## Ge3SbTe6 (P21/m)
r2SCAN+rVV10 results
exfoliation energy: 30.7 meV/Å²
exfoliation energy without the dispersion term: 10.64 meV/Å²

## Au₂TiAl (Fm3̄m, cubic)
r2SCAN+rVV10 results
net moment: 0.00 μB/atom

## RaSr23Zr4O32 (Cmmm)
r²SCAN results
volume: 17.6 Å³/atom

## PdBi (P6₃/mmc, hexagonal), (101̄2) surface plane
r2SCAN+rVV10 results
surface energy: 0.98 J/m2

## Ni₇Pd₅ (C2/m, monoclinic)
r²SCAN results
largest atomic moment: 1.03 μB
magnetisation: 0.57 T
size of the spin polarisation at Fermi level: 72 %
lead of parallel spins over the best other order: 22 meV per magnetic atom

## NdCrB₄ (Pbam, orthorhombic)
r2SCAN+rVV10 results
remark: 4f moments left out
largest atomic moment: 1.82 μB
magnetisation: 0.00 T
size of the spin polarisation at Fermi level: 0.00 %
lead of parallel spins over the best other order: -257 meV per magnetic atom

## Ba₅Co₅O₁₄ (P3̄m1, trigonal)
r²SCAN results
volume: 13.6 Å³/atom

## ScIrSb (F4̄3m, cubic)
r2SCAN+rVV10 results
volume: 20.7 Å³/atom

## Bi11Sc12O44(PO4) (C2)
HSEsol results
theoretical band gap: 2.73 eV

## Cs8MnAu8I15Br8 (P1)
HSEsol results
net moment: 0.11 μB/atom

## Na2PdF5 (C2/m)
HSE06 results
theoretical least direct gap: 3.02 eV
theoretical band gap with spin-orbit coupling: 2.96 eV

## Pd₅Ag₂Sb (I4/mmm, tetragonal), (114) surface plane
r²SCAN results
work function: 4.77 eV